{"compound": "SnZrPb₂O₇ (tin zirconium lead oxide)", "space_group": "#5", "method": "LAK", "me* [m_e]": 1.17}
{"compound": "KLi₂SbSe₄", "space_group": "#121", "method": "r2SCAN+D3(BJ)", "me* [m_e]": 0.53}
{"compound": "HfZrPtS₆ (hafnium zirconium platinum sulfide)", "space_group": "#156", "method": "DFT (LDA)", "remark": "doubtful: the gap is so narrow that the bands may be inverted", "me* [m_e]": 0.50}
{"compound": "Ga₂Al₂In₃P₇ (gallium aluminum indium phosphide)", "space_group": "#44", "method": "DFT-r2SCAN", "me* [m_e]": 0.39}
{"compound": "CsNa₄CuO₂Se", "space_group": "#123", "method": "r2SCAN+D3(BJ)", "me* [m_e]": 0.71}
{"compound": "MgLaNO", "space_group": "#26", "method": "DFT-PBEsol", "me* [m_e]": 0.35}
{"compound": "ordered AgIn₀.₅Ga₀.₅Br₂I₂", "space_group": "#1", "method": "DFT (LDA)", "me* [m_e]": 0.41}
{"compound": "BiSb₃S₄Se₂", "space_group": "#8", "method": "HSE06+D3(BJ)", "me* [m_e]": 0.22}
{"compound": "MgCd4S2Se3", "space_group": "R3m", "method": "DFT-PBEsol", "me* [m_e]": 0.10}
{"compound": "ordered Pb₂ZnSe₁.₅Te₁.₅", "space_group": "#8", "method": "DFT-PBEsol", "me* [m_e]": 0.53}
{"compound": "CdHg2S2Se", "space_group": "C2", "method": "DFT-r2SCAN", "me* [m_e]": 0.45}
{"compound": "SbGa2Al3As6", "space_group": "P3m1", "method": "HISS", "remark": "doubtful: the gap is so narrow that the bands may be inverted", "me* [m_e]": 0.64}
{"compound": "B₄PAs₂Sb", "space_group": "#160", "method": "DFT (LDA)", "me* [m_e]": 0.31}
{"compound": "BaCaZnSb₂ (barium calcium zinc antimonide)", "space_group": "#36", "method": "DFT-r2SCAN", "me* [m_e]": 0.28}
{"compound": "Mg₂PbO₄ (magnesium lead oxide)", "space_group": "#227", "method": "DFT-r2SCAN", "me* [m_e]": 0.18}
{"compound": "ordered Cs₀.₅Na₀.₅S", "space_group": "#44", "method": "DFT-PBEsol", "me* [m_e]": 0.65}
{"compound": "CsNaO (cesium sodium oxide)", "space_group": "#129", "method": "DFT-r2SCAN", "me* [m_e]": 0.38}
{"compound": "ordered TiPtGe₀.₅Si₀.₅", "space_group": "#115", "method": "TPSS", "remark": "doubtful", "me* [m_e]": 0.57}
{"compound": "CsRbHfCl₂I₄", "space_group": "#8", "method": "DFT-r2SCAN", "remark": "doubtful", "me* [m_e]": 1.56}
{"compound": "Hg₃TeS₂", "space_group": "#5", "method": "rVV10+U", "me* [m_e]": 0.73}
{"compound": "Ca2BiNbO6", "space_group": "R-3", "method": "DFT-PBEsol", "remark": "doubtful", "me* [m_e]": 0.89}
{"compound": "CaTiSnO₅ (calcium titanium tin oxide)", "space_group": "#15", "method": "DFT-PBEsol", "me* [m_e]": 0.47}
{"compound": "ordered La₂GeBr₁.₅Cl₀.₅", "space_group": "#8", "method": "HSE06+D3(BJ)", "remark": "doubtful", "me* [m_e]": 0.33}
{"compound": "K₂Tl₃InCl₆ (potassium thallium indium chloride)", "space_group": "#5", "method": "DFT-PBEsol", "remark": "doubtful", "me* [m_e]": 0.51}
{"compound": "Na₂SrSnCl₆ (sodium strontium tin chloride)", "space_group": "#146", "method": "PBEsol+D3", "remark": "doubtful: it relaxed to a cell whose proportions differ from the given one's by over 8%", "me* [m_e]": 1.36}
{"compound": "ordered Cs₁.₅K₀.₅S", "space_group": "#115", "method": "DFT (LDA)", "me* [m_e]": 0.34}
{"compound": "Mn-Al-Sn compound MnAlSn", "space_group": "#107", "method": "DFT (LDA)", "remark": "doubtful", "me* [m_e]": 0.99}
{"compound": "BaSr3Cl4I4", "space_group": "I4mm", "method": "DFT-r2SCAN", "remark": "doubtful", "me* [m_e]": 0.56}
{"compound": "Rb₃In₂I₅ (rubidium indium iodide)", "space_group": "#12", "method": "DFT-PBEsol", "me* [m_e]": 0.62}
{"compound": "ordered ZnS₀.₂Te₀.₈", "space_group": "#44", "method": "DFT-HSE06", "me* [m_e]": 0.14}
{"compound": "FrCs₃I₄ (francium cesium iodide)", "space_group": "#65", "method": "HSEsol", "me* [m_e]": 0.33}
{"compound": "BeZn₂SeTe₂", "space_group": "#156", "method": "DFT-r2SCAN", "me* [m_e]": 0.16}